Computed values

Within optB88-vdW//r2SCAN+rVV10, the reaction Ru(EtCp)* + H2 → RuH(EtCp)* + H* (with that H on an atom that held the fragment) on TiN(111), with a full layer of O in the places of the next N, and H on one O in three, carrying the product of O-H* + Ru(EtCp)(NC4H4) → O-Ru(EtCp)* + pyrrole (slab cell with a surface area of 0.93 nm²) (remark: not checked against measurements; the precursor's own reaction is doubtful) is found to have an activation energy from the adsorbed state of 0.68 eV, an apparent barrier (transition state vs. separated reactants) of 0.54 eV and a reaction energy from the separated reactants to the adsorbed products of 0.44 eV.